Computed values

Crystal  Space group  Theory  Remark  Formation energy [eV/atom]
Ti3Ni5  Im-3m  PW91  doubtful: it includes the strain energy of another functional's geometry  -0.30
In4O3  P21/m  DFT (LDA)  doubtful: it includes the strain energy of another functional's geometry  -1.17
Janus SnSSe  P3m1  r2SCAN+D3(BJ)  doubtful: it includes the strain energy of another functional's geometry  -0.51
TiTaSiGe  Pmmm  DFT (PBE)  -  -0.33